First-principles data

Task: estimate the HSE06 on r2SCAN geometries result for an O atom (bonded to 1 In, 1 Ga and 2 Zn; 3.48 Å from the defect) at interstitial H (charge +1; as a hydroxyl; nearest metals Ga at 2.4 Å, In at 2.5 Å, In at 2.7 Å, In at 2.9 Å and In at 3.0 Å) in am-InGaZnO₄ (remark: such values missed their lab check; a learned potential made the glass).
Answer: quadrupole coupling C_Q of ¹⁷O 3.28 MHz